First-principles data

formula & symmetry & system & method & remark & result \\
\hline
isolated neutral Nb–Os atom pair & - & lowest electronic state found, head-on collision, by centre-of-mass energy & scalar-relativistic ωB97M-V & not checked against measurements; lacks spin-orbit coupling, which matters here & distance of closest approach r$_{0}$ at E = 1 eV 1.659 Å; distance of closest approach r$_{0}$ at E = 3 eV 1.615 Å; distance of closest approach r$_{0}$ at E = 10 eV 1.512 Å; distance of closest approach r$_{0}$ at E = 30 eV 1.363 Å; distance of closest approach r$_{0}$ at E = 100 eV 1.153 Å \\
the 180° domain wall on (100) in polar orthorhombic (Pca21) ZrO2 & - & with the tetragonal pattern kept and the polar layers in register, at +2% biaxial strain across the polar axis & HSE06 on r2SCAN+rVV10 geometries & not checked against measurements & computed band gap (of a single domain, on the supercell's k-mesh) 5.53 eV; computed band gap (with the walls, on the supercell's k-mesh) 5.53 eV; valence-band offset relative to a single domain -0.01 eV; conduction band minimum relative to that of a single domain -0.01 eV \\
Σ19 (331)[1-10] symmetric tilt grain boundary in diamond-cubic C & - & - & r²SCAN & not checked against measurements & work of separation, W$_{sep}$ 7.89 J m-2 \\
Al(CH₃)Cl₂(ads) → AlCl₂(ads) + CH₃(ads) on Rh(111) & - & - & RPBE//rev-vdW-DF2 & this method puts whole depositions too far uphill & reaction energy for separately adsorbed reactants and products 0.01 eV \\
wurtzite GaN & P63mc & In on Ga's site next to interstitial H, charge +1, Cs symmetry, atom: the defect's H, with 1 N as neighbours & r²SCAN & - & ω$_{E}$ (stiffest axis, all other atoms clamped) 3162 cm⁻¹; Einstein-oscillator wavenumber ν̃_E for one atom vibrating along its second-stiffest axis in an otherwise rigid lattice 897 cm⁻¹; single-atom vibrational frequency in the softest direction with all other atoms frozen 865 cm⁻¹ \\
gallium antimonide (GaSb) & F$\bar{4}$3m, No. 216 & Si on Sb's site at the intrinsic stacking fault on (111), charge -1 & r²SCAN & not checked against measurements & dopant segregation energy at the site closest to the fault plane, taken from the side of the polar fault with the lower dopant energy, negative values meaning segregation is favored 0.066 eV; dopant segregation energy at the most favorable site near the fault, taken from the side of the polar fault with the lower dopant energy, negative values meaning segregation is favored 0.034 eV \\
bare (110) face of molybdenum & - & reaction FC6H4NH2 → C6H5FN* + H* (by C-H scission), 1.12 nm² cell & RPBE//r2SCAN+rVV10 & not checked against measurements & reaction energy from the separated reactants to the adsorbed products -1.06 eV \\
the gas-phase dissociative electron attachment e⁻ + MoCl2(NH2) → MoCl2 + NH2⁻ & - & - & PBE0-D3(BJ)//ωB97X-D3(BJ) & not checked against measurements & thermochemical reaction threshold ΔE(0 K) 3.06 eV \\
gas-phase reaction Hf(CH3O)(MeCp)2(CH3) + C6H5OH → Hf(OC6H5)(CH3O)(MeCp)2 + CH4 & - & second reactant: a molecular model of a phenolic hydroxyl; surface modeled: an oxidised carbon mask, or a resist & transition-state theory with Eckart tunneling on ωB97M-V//ωB97X-D3(BJ) & not checked against measurements & log10(k$_{∞}$/cm³ molecule⁻¹ s⁻¹) at 100 °C -20.5; log10(k$_{∞}$/cm³ molecule⁻¹ s⁻¹) at 200 °C -19.7; log10(k$_{∞}$/cm³ molecule⁻¹ s⁻¹) at 300 °C -19.2; log10(k$_{∞}$/cm³ molecule⁻¹ s⁻¹) at 400 °C -18.8 \\
the reaction Mo(NH2)(OH)* → MoO(NH2)* + H* on Mo/N-terminated β-Mo2N(001) & - & - & harmonic transition-state theory on rev-vdW-DF2 & this method missed its lab check on barriers & log10 of the site-normalized backward rate constant in s⁻¹ at unit coverages, 300 °C -0.6 \\
WF$_{6}$ over fluorinated m-HfO$_{2}$(001) (7.6 F_br per nm²) & - & coverage 0.95 per nm², intact & ωB97M-V//r2SCAN+rVV10 & not checked against measurements; one of several forms of this termination; the surface is metastable, as it has a lower form & adsorption energy E$_{ads}$ (negative = exothermic) -1.61 eV \\
product complex for MoF$_{6}$ + Si(NH$_{2}$)$_{4}$ → Mo(NH$_{2}$)F$_{5}$ + SiF(NH$_{2}$)$_{3}$ in the gas phase & - & singlet; second reactant: a molecular model of an amino group; surface modeled: silicon nitride & ωB97X-D3(BJ) & - & d(Mo–F) for the bond broken by the reaction 5.16 Å; Mayer bond order of the reaction's scissile Mo–F bond 0.00; d(Si–N) for the bond broken by the reaction 3.59 Å; Mayer bond order of the reaction's scissile Si–N bond 0.00; molybdenum–nitrogen distance for the bond that the reaction forms 1.88 Å; MBO(Mo–N) for the bond formed during the reaction 1.49 \\